Crystal  Space group  System  Functional  Remark  Result
RhNi4Cu4  I4/mmm, No. 139  -  r²SCAN+rVV10  -  electronic DOS in a window of about ±0.2 eV centered on the Fermi energy 1.056 states/eV per atom; spin polarisation of the electronic states near the Fermi level -57.35 %; largest single-site spin moment (m_max) 0.612 Bohr magnetons
Sc3Rh2Al  P4/mmm, No. 123  (110) face, 9.1 Å thick film  r2SCAN meta-GGA  doubtful  electronic DOS in a window of about ±0.2 eV centered on the Fermi energy 0.659 states/eV per atom